{"compound": "InAl2P2Bi", "space_group": "Cm", "method": "GGA-PBEsol", "remark": "doubtful", "orientationally averaged effective hole mass (harmonic average) [m₀]": 0.333}
{"compound": "CsNCO", "space_group": "R3m", "method": "vdW-DF2", "remark": "doubtful", "orientationally averaged effective hole mass (harmonic average) [m₀]": 2.996}
{"compound": "RbIBr2", "space_group": "P6_3/mmc", "method": "HSE", "remark": "doubtful", "orientationally averaged effective hole mass (harmonic average) [m₀]": 2.172}
{"compound": "RbCs2As", "space_group": "Fm-3m", "method": "GGA-PBEsol", "orientationally averaged effective hole mass (harmonic average) [m₀]": 0.783, "G_Hill [GPa]": 3.95, "E_Hill [GPa]": 10.72, "C11 [GPa]": 12.88, "C12 [GPa]": 12.36}
{"compound": "Cs2H2S", "space_group": "C2/c", "method": "WC", "remark": "doubtful", "orientationally averaged effective hole mass (harmonic average) [m₀]": 1.858}
{"compound": "AlAuBa2O4", "space_group": "P4/mmm", "method": "rMGGAC", "remark": "doubtful", "orientationally averaged effective hole mass (harmonic average) [m₀]": 1.402}
{"compound": "AuBS2", "space_group": "I-42d", "method": "vdW-DF2", "orientationally averaged effective hole mass (harmonic average) [m₀]": 0.849}
{"compound": "Mg2Ag2Sr3P4", "space_group": "P-3m1", "method": "AM05", "orientationally averaged effective hole mass (harmonic average) [m₀]": 0.148}
{"compound": "La2Ti2O7", "space_group": "C2/m", "method": "GGA-PBEsol", "remark": "doubtful", "orientationally averaged effective hole mass (harmonic average) [m₀]": 1.543}
{"compound": "ZnRbP", "space_group": "P6_3/mmc", "method": "r²SCAN", "orientationally averaged effective hole mass (harmonic average) [m₀]": 0.216}
{"compound": "H2AsPZrO6", "space_group": "P3", "method": "rVV10", "remark": "doubtful", "orientationally averaged effective hole mass (harmonic average) [m₀]": 4.219}
{"compound": "ordered FrMg0.5Zn0.5I3", "space_group": "P-3m1", "method": "GGA-PBEsol", "orientationally averaged effective hole mass (harmonic average) [m₀]": 0.884, "G_Hill [GPa]": 4.44, "E_Hill [GPa]": 11.94, "maximum phonon frequency at Γ (simulation cell) [cm^-1]": 233.4, "formation energy referenced to the P63/mmc phases of FrMgI3 and FrZnI3 [meV per atom]": -0.243, "polycrystalline Poisson's ratio ν (Hill average)": 0.344}